Simulation summary

1. hydroxylated (0001) surface of α-Al2O3 with a bridging OH density of 15.3 nm⁻², surface O atom (bonded to 2 Al, and to Al of the adsorbate; accepting an H bond from O; level with the adsorbate-free surface's top heavy atom) beside the adsorbed product of the step O-AlMe2* → O-Al(CH2)* + CH4 (earlier: AlMe3 monomer binds at O-H and loses Me as CH4), coverage 0.73 per nm²: r2SCAN+rVV10 (remark: the product may have lower forms) length of the shortest oxygen–aluminum bond 1.79 angstrom, longest O–Al bond length 1.92 angstrom, O–Al(ads) bond length 1.81 angstrom, length of the hydrogen bond accepted from oxygen, measured between H and the acceptor 2.14 angstrom